Crystal; Symmetry; Case; Functional; Result
(10-10) CdZn₂S₂Se surface; P6₃mc, No. 186; 6.8 Å film; SevenNet-l3i5 (machine-learned potential); surface energy 0.3 J/m²
Cd₃ZnS₃Te; R3m, No. 160; -; HSE06; mean electron effective mass 0.16 electron masses